tetragonal Ba2CaRuSe6 (barium calcium ruthenium selenide) [I4/m]; PBEsol; calculated electronic band gap: 0.00 eV